Computed values

## Cu4In3 in I4/mmm
r²SCAN results
remark: doubtful
density of states within about 0.2 eV of the Fermi level: 0.320 states/eV per atom

## monoclinic Cr₂Mn in C2/m, No. 12
r²SCAN results
density of states within about 0.2 eV of the Fermi level: 1.114 states/eV per atom

## rhombohedral CuNbSe₃ in R3̄, No. 148
r²SCAN results
density of states within about 0.2 eV of the Fermi level: 0.281 states/eV per atom

## tetragonal CoHg₄Y₅ in P4/mmm, No. 123, under 0.5 GPa
HSE03 results
density of states within about 0.2 eV of the Fermi level: 0.560 states/eV per atom
spin polarisation near the Fermi level: 0.30 %
largest spin moment on one atom: 1.800 μB

## tetragonal CoRh in P4/nmm, No. 129
PBEsol+SOC results
remark: doubtful
density of states within about 0.2 eV of the Fermi level: 1.330 states/eV per atom

## W2Cu in P63/mmc
LDA results
density of states within about 0.2 eV of the Fermi level: 0.592 states/eV per atom

## delta-Ni₃Ta, [100] axis strained uniaxially by +1%
r²SCAN results
density of states within about 0.2 eV of the Fermi level: 0.586 states/eV per atom
energy relative to the unstrained cell: 1.106 meV/atom
uniaxial stress, positive in tension: 3.064 GPa

## tetragonal Al₂GeLaZn in I4mm, No. 107
vdW-DF-C09 results
density of states within about 0.2 eV of the Fermi level: 0.485 states/eV per atom

## Ti5Al2C3 in R-3m, -1% biaxial strain in the (11-20) plane
r2SCAN+rVV10 results
density of states within about 0.2 eV of the Fermi level: 0.311 states/eV per atom

## tetragonal CuGaHgIr in I4̄m2, No. 119
r²SCAN results
density of states within about 0.2 eV of the Fermi level: 0.356 states/eV per atom
mean Fermi velocity: 6.704 10⁵ m/s

## monoclinic Mn₃Pt₇ in C2/m, No. 12, [010] axis strained uniaxially by -2%
r²SCAN results
density of states within about 0.2 eV of the Fermi level: 0.706 states/eV per atom
spin polarisation near the Fermi level: 13.32 %
largest spin moment on one atom: 4.087 μB
energy relative to the unstrained cell: 2.829 meV/atom
uniaxial stress, positive in tension: -2.784 GPa

## tetragonal CuMn₄Pt₃ in I4/mmm, No. 139, under 15 GPa
PBEsol+SOC results
density of states within about 0.2 eV of the Fermi level: 1.113 states/eV per atom
largest spin moment on one atom: 2.156 μB
largest orbital moment on one atom, in size: 0.052 μB

## tetragonal Ta₃W₂ in I4/mmm, No. 139
rMS-RPBEl results
density of states within about 0.2 eV of the Fermi level: 0.855 states/eV per atom

## tetragonal Eu₃Mg₄Sr in P4/mmm, No. 123
PBEsol results
density of states within about 0.2 eV of the Fermi level: 1.487 states/eV per atom
spin polarisation near the Fermi level: 52.18 %
shear modulus (Hill average): 15.79 GPa
Young's modulus (Hill average): 38.92 GPa
elastic constant C11: 54.37 GPa
elastic constant C12: -1.33 GPa

## orthorhombic PdY in Pnma, No. 62
rVV10 results
density of states within about 0.2 eV of the Fermi level: 0.667 states/eV per atom

## tetragonal CoRu₃Ta₄ in I4/mmm, No. 139
r²SCAN results
density of states within about 0.2 eV of the Fermi level: 0.715 states/eV per atom
spin polarisation near the Fermi level: -6.87 %
largest spin moment on one atom: 1.629 μB